At the transition-state theory on rev-vdW-DF2//r2SCAN+rVV10 level, the etch step (*Si)GeHCl2 + HCl(g) → *SiH + GeHCl3(g) (HCl breaking the last Ge-Si back bond) on Si(111), with one H on each top Si atom (1.15 nm² cell) (remark: r2SCAN+rVV10 missed its lab check on barriers) shows a log10 of the reaction rate per free site in s⁻¹ from the gas phase at 1 Torr and 25 °C of -24.3, a log10 of the reaction rate per free site in s⁻¹ from the gas phase at 1 Torr and 250 °C of -12.8, a log10 of the reaction rate per free site in s⁻¹ from the gas phase at 1 Torr and 600 °C of -6.5, a log₁₀[k(25 °C)/s⁻¹] for reaction from the adsorbed complex of -18.9 and a log₁₀[k(250 °C)/s⁻¹] for reaction from the adsorbed complex of -5.9.